Computed values

hexagonal BiLi<sub>3</sub> (0001) surface (No. 194), 12.7 Å film; SCAN; ionization potential 3.1 eV [expt.: BiLi3 (Fm-3m): ionisation energy 3.6 eV (photoemissive threshold)]